{"compound": "bare amorphous Al2O3", "system": "C atom (in C5H7O2; bonded to H and 2 C) of reacted acetylacetone (enol) (split into C5H7O2 (on Al) and H (on O)), coverage 0.90 per nm²", "method": "r2SCAN on r2SCAN+rVV10 geometries", "remark": "one small patch, and a learned potential made the glass; other products may be lower", "Bader charge of C (ground state) [e]": 0.04, "Bader charge of C (with the core hole, counting its charge) [e]": -1.24, "adsorbate's gain of Bader electrons with the core hole (which overstates the charge transfer)": 0.08}
{"compound": "amorphous In-Ga-Zn oxide (In:Ga:Zn = 1:3:2)", "system": "O atom (bonded to 1 In and 2 Ga; 2.70 Å from the defect) at an O vacancy (charge 0; the missing O was bonded to 3 Ga; nearest metals Ga at 1.6 Å, Ga at 2.5 Å, Zn at 2.6 Å, Ga at 2.6 Å and Ga at 3.3 Å)", "method": "LAK on r2SCAN geometries", "remark": "such values missed their lab check; a learned potential made the glass; the sign means little, as η is near 1", "quadrupole coupling C_Q of ¹⁷O [MHz]": -3.25}
{"compound": "WN (tungsten mononitride)", "space_group": "Pm-3m, #221", "system": "F diffusing interstitially, host N pushed off its site and replaced by F in the relaxed initial state", "method": "RPBE + harmonic transition-state theory on rescaled r2SCAN geometries and vibrations", "remark": "not checked against measurements; the lowest interstitial has a host atom off its site, which may take a high barrier to reach; in the undisturbed crystal it would dissolve less, bind to vacancies much more strongly and perhaps move faster; a lower path may have been missed; most of the impurity would be trapped at vacancies, so a measured diffusivity would be lower; reaching this path from the most stable site may cost more", "log10 of the diffusivity in m²/s (100 °C)": -64.1, "log10 of the diffusivity in m²/s (400 °C)": -38.5, "log10 of the diffusivity in m²/s (800 °C)": -26.6, "log10 of the diffusion prefactor D0 in m²/s (400 °C)": -6.6}
{"compound": "fcc Au Σ7 (321)[-111] symmetric tilt GB with Tl substituted for Au", "system": "1 Tl atom per 0.32 nm² of GB, loaded normal to the GB at 0 K, lateral dimensions fixed, 44-site bicrystal, minimum width 5.1 Å, GB spacing 12 Å, strain relative to the clean bicrystal length, tension positive", "method": "r2SCAN", "remark": "not fully relaxed; a rearranged structure's, as it has already given way in part", "normal stress (at 21% strain) [GPa]": 4.4}
{"compound": "Zr(CH2)(CH3)* on Al-terminated D0₂₃ (tI16) ZrAl3(110)", "method": "r2SCAN+rVV10//rev-vdW-DF2", "remark": "the same calculation in rev-vdW-DF2 missed its lab check", "formation energy (against Zr(s), CH4(g) and H2(g)) [eV]": 0.50}
{"compound": "TaB2", "space_group": "P6/mmm", "system": "Ag migration by the interstitial mechanism", "method": "PBEsol on r2SCAN geometries", "remark": "not checked against measurements", "migration barrier (within the (001) plane) [eV]": 3.78, "upper bound on the migration barrier (in all three dimensions) [eV]": 4.38, "solution energy at the highest saddle (against bulk Ag) [eV]": 13.22, "energy of the true interstitial above the lowest form, where it takes a host atom's site [eV]": 4.27, "migration barrier as a true interstitial, never resting on a host atom's site [eV]": 0.13}
{"compound": "polar orthorhombic HfO2 (space group Pca2_1) with 3.12% of the cations replaced by Mg and 3.12% by Mo", "system": "0 GPa, one Hf30MgMoO64 quasirandom supercell, spatially uniform +P to −P switching, cross-plane oxygen motion through Pbcm", "method": "PBEsol", "remark": "the same calculation in r2SCAN+rVV10 missed its lab check; real films switch at far lower fields", "intrinsic coercive field from the path's steepest slope (forward) [MV/cm]": 18.5, "intrinsic coercive field from the path's steepest slope (backward) [MV/cm]": 18.8}
{"compound": "(111) face of bare silver", "system": "ordered monolayer of the carboxylic acid C3H6O2 (R-COOH → RCOO* + ½ H2, R = ethyl)", "method": "rev-vdW-DF2", "remark": "not checked against measurements; a small difference, which magnifies errors", "reaction energy per added molecule (on going from 3.97 to 4.63 per nm², negative if favourable) [eV]": -0.3, "reaction energy per added molecule (on going from 4.63 to 5.56 per nm², negative if favourable) [eV]": -0.5}
{"compound": "zincblende Si0.5Ge0.5", "space_group": "F-43m, #216", "system": "B–F defect pair (B_Si–F_i), an ordered alloy, charge -1, spin 1/2, about C3v symmetry, nucleus: Ge with 1 F at 2.20 Å and 3 Si at 2.36 Å, with the most spin", "method": "DD-PBE0 on HSE06 geometries", "remark": "this charge is never the stable one; probably depends on the cell's size", "net spin on the atom (in its Voronoi cell) [electrons]": 0.255}
{"compound": "non-crystalline InGaZnO4 formed by cooling at 270 kelvin per picosecond", "system": "O atom (neighbours Ga at 1.79 Å (which has 4 O), Zn at 2.01 Å (5 O), In at 2.06 Å (6 O)), quenched structure 8, no defects, broadening of 1 eV, energy axis shifted so the ZnO peak matches experiment", "method": "LAK with a full core hole on r2SCAN geometries", "remark": "not checked against measurements; a learned potential made the glass", "peak cross-section of the O K-edge absorption (1st of 3 peaks) [Mb]": 0.95, "peak cross-section of the O K-edge absorption (2nd of 3 peaks) [Mb]": 0.56, "peak cross-section of the O K-edge absorption (3rd of 3 peaks) [Mb]": 0.56}
{"compound": "beta-silicon nitride", "space_group": "P63/m, #176", "system": "Al–Si defect pair (Al_Si–Si_N), N site with 3 Si ligands, mean bond length 1.74 Å, net spin moment 0 μB when the charge is 0 and 1 μB when it is -1, metastable geometry at charge 0", "method": "r2SCAN", "remark": "one charge is never the lowest (negative U); the pair isn't bound at some charges; such values missed their lab check", "relaxation energy (charge 0, from the geometry of charge -1) [eV]": 1.12, "Huang Rhys factor (charge 0, from the geometry of charge -1)": 23, "effective phonon energy (charge 0, along the 0/-1 configuration coordinate) [meV]": 42, "relaxation energy (charge -1, from the geometry of charge 0) [eV]": 1.26, "Huang Rhys factor (charge -1, from the geometry of charge 0)": 28, "effective phonon energy (charge -1, along the 0/-1 configuration coordinate) [meV]": 40}
{"compound": "iPrOH adsorbed on hydroxylated bixbyite In2O3(111), with 3.4 bridging OH per nm²", "system": "coverage 0.56 per nm², intact", "method": "r2SCAN+rVV10", "remark": "not checked against measurements", "adsorption energy (negative if bound) [eV]": -1.32}
{"compound": "dangling bond on an In atom bonded to two P and one O, close to the interface of In-terminated InP(001) with HfO2", "system": "0.9 Å into the InP from interface 2, the lower cation-terminated (001) face of InP against HfO2, total charge +1, reaction: In-H → bare In + H in a nearby bond", "method": "r2SCAN", "remark": "one path at one site in one model; more than one step, with one saddle converged; not checked against measurements", "energy of the transition state relative to the neutral passivated site alone and a hole at the valence edge of InP [eV]": 0.35}
{"compound": "N_Si associated with H near the interface between SiO2 and Si(001), model 3", "system": "z = 3.9 Å into Si, with z = 0 at interface 1", "method": "HISS", "remark": "one site in one model; not checked against measurements", "passivation reaction energy (negative if exothermic) exchanging atoms with H2 molecules (Fermi level at mid-gap of Si) [eV]": -1.07}
{"compound": "(0001) face of bare titanium", "system": "ordered monolayer of the phosphonic acid C18H39O3P (R-PO(OH)2 → RPO3H* + ½ H2, R = octadecyl), molecular coverage 3.37 nm⁻², 1 per periodic cell", "method": "BEEF-vdW on rev-vdW-DF2 geometries", "remark": "not checked against measurements; r2SCAN+rVV10's magnetism here may be an artefact; a packing with broken molecules is lower, so the layer may not last; without spin, though the layer may be magnetic", "reaction energy per molecule (from the uncoated surface and the gas, negative if favourable) [eV]": -4.48}
{"compound": "amorphous HfO2 with 2 F substituted for each O at 0.8 per nm², from the bare surface", "system": "recoil ejection of HfF from the surface, outward kick normal to the surface on all of HfF including shared ligands, 5 Hf-O and 1 F-Hf bonds to the surface, Hf 1.08 Å below the highest atom, A = 1.19 nm², T = 0 K", "method": "r2SCAN", "remark": "not checked against measurements; a learned potential made the glass", "frozen-atom removal energy (to take neutral HfF far away with every atom frozen) [eV]": 20.66}
{"compound": "rutile titanium dioxide", "system": "Pt replacing Ti, total magnetic moment 0 μB for q = 0 and 1 μB for q = -1", "method": "DD-r2SCAN", "remark": "depends on the cell's size; the host also self-traps holes; such barriers missed their lab check, and real ones can be far lower", "classical capture barrier from the configuration-coordinate curves (hole capture at charge -1) [eV]": 1.17}
{"compound": "amorphous In-Ga-Zn oxide (In:Ga:Zn = 2:1:1)", "system": "O atom (bonded to 1 In, 1 Ga and 2 Zn; 2.60 Å from the defect) at an O vacancy holding one H (charge -1; as H on metal; the missing O was bonded to 2 In and 1 Ga; nearest metals In at 2.0 Å, In at 2.1 Å, Ga at 2.1 Å, Zn at 2.7 Å and Zn at 3.2 Å)", "method": "HSE06 on r2SCAN geometries", "remark": "such values missed their lab check; a learned potential made the glass; it may ionize in a larger cell; metals trap two of the electrons, and in HSE06 such forms are almost never as stable as charge +1", "quadrupole coupling C_Q of ¹⁷O [MHz]": -3.47}
{"compound": "a-In-Ga-O (cation ratio In:Ga = 1:5)", "system": "O atom (bonded to 1 In and 3 Ga at 1.92 to 2.17 Å), pristine structure from quench run 7", "method": "r2SCAN with semicore states", "remark": "such values missed their lab check; a learned potential made the glass", "quadrupole coupling C_Q of ¹⁷O [MHz]": 3.24}
{"compound": "interstitial H near the interface of SiO2 on relaxed Si0.25Ge0.75(001)", "system": "1.8 Å into the Si0.25Ge0.75 from interface 2, bonded to 1 Ge + 1 Si at charge +1, bonded to 1 Si at charge -1", "method": "r2SCAN", "remark": "one site in one model; a metastable level in HSE06; the same calculation in HSE06 missed its lab check", "transition level above valence band of Si0.25Ge0.75 (+1/0) [eV]": 0.01}
{"compound": "monoclinic (P21/c) ZrO2 with In on 6.25% of the cation sites and compensating vacancies on 1.56% of the O sites", "system": "clamped to the polar phase's (001) plane at -2% biaxial strain, in its own lowest orientation, one quasi-random Zr30In2O63 cell", "method": "HSE06 on r2SCAN+rVV10 geometries", "remark": "not checked against measurements", "highest filled level relative to the polar Pca21 film's (aligned at the anions) [eV]": -0.14, "lowest empty level relative to the polar Pca21 film's (aligned at the anions) [eV]": -0.15}
{"compound": "fluorinated monoclinic ZrO2(-111) surface at a F coverage of 18.0 nm⁻²", "system": "ligand transfer F* + SiCl(CH3)3 → Cl* + SiF(CH3)3, which hands Cl to a top Zr atom (originally bonded to 5 F and 3 O), surface unit cell of 1.33 nm²", "method": "RPBE//r2SCAN+rVV10", "remark": "not checked against measurements; other bonds change too; the product has a lower form; the starting site has a lower form; the surface is metastable, as it has a lower form", "reaction energy (from the separated reactants to the separated products) [eV]": 1.15, "desorption energy of the gaseous product [eV]": 0.22}
{"compound": "Si2CN4 (silicon carbodiimide nitride)", "space_group": "Aea2, #41", "system": "Ru interstitial defect", "method": "r2SCAN", "distance from the Ru atom to its nearest neighbour, N (charge +3) [Å]": 2.07, "distance from the Ru atom to its nearest neighbour, N (charge +1) [Å]": 2.15, "distance from the Ru atom to its nearest neighbour, N (charge 0) [Å]": 2.10, "distance from the Ru atom to its nearest neighbour, C (charge -2) [Å]": 1.92, "distance from the Ru atom to its nearest neighbour, C (charge -3) [Å]": 2.01, "distance from the Ru atom to its nearest neighbour, C (charge -4) [Å]": 1.98}
{"compound": "HfO2 in the tetragonal P42/nmc structure with Al replacing 3.12% of the cations and H replacing 1.56% of the anions", "system": "no applied stress, one SQS realization with cell contents Hf31AlO63H", "method": "HSE06", "remark": "not checked against measurements; the tetragonal cell is distorted, and is tetragonal only on average", "shortest edge of the pseudocubic cell [Å]": 5.055, "middle edge of the pseudocubic cell [Å]": 5.080, "longest edge of the pseudocubic cell [Å]": 5.212}